r2SCAN+rVV10 predicts that InTeCl (C2/m) (remark: doubtful: the cells may differ in a second way, such as a distortion that only some of them made, so their differences needn't come from the stated change) has an electron band mass of 0.47 m_e.
PET-OMAD-S (machine-learned potential) predicts that In5GaP4Sb2 (Pm) has a lowest Γ-point phonon frequency excluding acoustic modes (imaginary reported as negative) of 30.50 cm^-1.
DFT (PBEsol) gives Zn2SnTe3 (P-3m1) a D(E) averaged from about 0.2 eV below to about 0.2 eV above EF of 0.178 states/eV per atom, a VRH shear modulus G of 26.43 GPa, a polycrystalline Young's modulus (Hill) of 68.92 GPa, an elastic constant C11 of 90.91 GPa, an elastic constant C12 of 39.29 GPa and an elastic constant C13 of 44.06 GPa.
r2SCAN meta-GGA gives vacancy-ordered double perovskite Rb2PtCl6 (+1% biaxial strain in the (001) plane) (remark: doubtful) an electron band mass of 0.77 m_e.